Simulation summary

MnCrV₄ (#123), (110)-oriented surface, film thickness 8.1 Å by DFT (LDA) -> density of states within about 0.2 eV of the Fermi energy 1.081 states/eV per atom
PbGa₂Br₆ (#146) by DD-r2SCANH -> calculated widest gap in the density of states around EF 4.525 eV, calculated E_gap (HOMO-LUMO) 4.525 eV
In₃PtIr₂Mg₃ (#189), neutral Nᵢ defect, 27-atom host supercell, chemical potentials taken from the elemental phases by DFT-PBEsol -> formation energy 1.1 eV
MnCuSeTe (#8), neutral Mn_Cu defect, 32-site supercell by DFT-HSE06 -> density of states within about 0.4 eV of the Fermi energy 0.344 states/eV per atom, spin polarization near the Fermi level 4.27 %, total spin moment per cell 4.295 μ_B, maximum atom-resolved spin moment 4.347 μ_B
Cu₄Mo (#139), (110)-oriented surface, film thickness 7.2 Å by r2SCAN+SOC (remark: doubtful: it includes the strain energy of another functional's geometry) -> surface energy σ 2.0 J/m²
Mo₄V (#12), (001)-oriented surface, film thickness 5.3 Å by HSE03 -> work function Φ 3.8 eV
BiPdAs (#198), (001)-oriented surface, film thickness 6.3 Å by DFT-r2SCAN -> work function Φ 4.4 eV
Ga₂Au₂Y (#129), (100)-oriented surface, film thickness 6.4 Å by HISS (remark: doubtful: it includes the strain energy of another functional's geometry) -> surface energy σ 1.2 J/m²
ordered Pb₂CdO₂Br₁.₅Cl₀.₅ (#1) by DFT (LDA) -> harmonic average of the effective mass of holes over crystal directions 1.108 m_e
InTa₄C₃ (#194), Pb_In defect, 25% Pb-doped by DFT-r2SCAN -> density of states within about 0.4 eV of the Fermi energy 0.291 states/eV per atom
SiGe (R3), Al substituting for Ge (next to 2 Ge and 2 Si), 1 in 16 by DFT-r2SCAN -> a 9.595 Å, c 5.887 Å, mean distance between the dopant and its 4 nearest neighbours 2.466 Å, volume change per atom 0.013 %
Al₅PtRh₄ (#123), (110)-oriented surface, film thickness 8.3 Å by BEEF-vdW -> density of states within about 0.2 eV of the Fermi energy 0.462 states/eV per atom